We ran PET-OMATPES, in a cluster expansion on structures that the potential relaxed and DFT didn't on rhombohedral NiCu6S7 in #146 (pair: Cu Ni) and found that its share of antisites at 1000 K by a learned potential's cluster expansion is 85.6 % and its ordering energy by a learned potential's cluster expansion is 3 meV per atom.

When orthorhombic FeMn3GeAs in #25 (pair: As Ge) is calculated with PET-OMATPES, in a cluster expansion on structures that the potential relaxed and DFT didn't, the share of antisites at 1000 K by a learned potential's cluster expansion is 50 % and the ordering energy by a learned potential's cluster expansion is 0.0 meV per atom.